Computed values

Te7O6F30 (R-3, no. 148)
functional: G₀W₀@r2SCAN
G0W0 onset of fast impact ionisation for electrons: 16.4 eV
G0W0 onset of fast hole-initiated impact ionisation: 9.4 eV
G0W0 electron lifetime at 15 eV above the CBM: 17.46 fs
one-shot GW band gap adopted for the impact-ionization rate calculation: 6.50 eV